Calculated properties

- spinel ZnCr2S4 (Fd-3m): PBE+U ΔEf -0.82 eV/atom